First-principles data

Cu7Se4 (space group R-3m) by r²SCAN -> E_form -0.15 eV per atom
Y3InSe5 (yttrium indium selenide) (space group #11) by r2SCAN+rVV10 -> E_form -1.81 eV per atom
PtAlSi (space group P42/mmc), (101) surface by r²SCAN -> work function 4.72 eV
(11-24) niobium phosphide surface (space group #194) by r²SCAN -> E_surf 1.08 J/m^2
LiMg4RhF12 (lithium magnesium rhodium fluoride) (space group #4) by r²SCAN -> E_form -3.27 eV per atom
Ga2Nb5O10 (gallium niobium oxide) (space group #38) by r²SCAN -> B0 88 GPa
Fe2RhSi6 (iron rhodium silicide) (space group #65), NSP calculation by r²SCAN -> E_form -0.21 eV per atom
(100) intermetallic Ti3CuAu2 surface (space group #51) by GGA-PBEsol -> work function 4.51 eV
AgNpO4 (space group Cmmm) by r²SCAN -> B0 76 GPa
Sr6Ti5IrV11MoO48 (space group #1) by r²SCAN -> volume per atom 14.3 A^3/atom
Li4Sn (space group R-3m) by r2SCAN+rVV10 -> volume per atom 17.8 A^3/atom
(100) Ca4(CN2)N2 surface (space group #62) by r2SCAN+rVV10 -> E_surf 0.88 J/m^2
CsAl2Ti2F15 (cesium aluminum titanium fluoride) (space group #167) by HSE -> calculated direct gap Eg^dir 7.21 eV
Li2SiTeSe2 (space group Cmc21) by r2SCAN+rVV10 -> volume per atom 24.8 A^3/atom
Rb4NaY2TaO8 (space group #64) by r2SCAN+rVV10 -> calculated Eg 3.52 eV
YUO4 (space group I41/amd) by r²SCAN -> net magnetization 0.17 μB per atom
Sc5Rh2 (space group C2/c), (111) surface by r²SCAN -> E_surf 1.25 J/m^2
Ca2CoNi3Si4 (space group P-4m2) by r²SCAN -> E_form -0.63 eV per atom
CaMgNi4 (space group F-43m), (210) surface by r²SCAN -> E_surf 1.58 J/m^2
YAl3C3 (yttrium aluminum carbide) (space group #162) by r²SCAN -> B0 147 GPa
CsNi27Ge9Te18 (space group #187) by r2SCAN+rVV10 -> volume per atom 23.2 A^3/atom
indium monotelluride (space group #194) by the study of doping limits (r2SCAN+rVV10, against HSE06's band edges) -> p-type pinning level E_pin − E_VBM -0.62 eV
Cu3CrS4 (copper chromium sulfide) (space group #215), (311) facet by r²SCAN -> E_surf 0.55 J/m^2
lithium tellurate (space group #14) by r2SCAN+rVV10 -> splitting between the lowest and next conduction bands at the conduction band minimum 3.83 eV, minimum VB1–VB2 splitting over states near the VBM 0.38 eV, smallest principal effective mass of holes 1.48 m0, maximum eigenvalue of the hole effective-mass tensor 5.82 m0, energy separation between the VBM and the opposite-spin valence band edge 0.00 eV, separation ΔE between the top valence band and the next lower band at the hole band edge 0.55 eV